Simulation summary

| formula | space group | case | functional | median mean free path of heat carriers [nm] | median phonon group velocity (heat-carrying modes) [km/s] | median τ of heat-carrying phonons [ps] |
|---|---|---|---|---|---|---|
| Sr3CaPtO6 | R-3c | at 600 K | DFT-r2SCAN | 11 | 2.9 | 3.4 |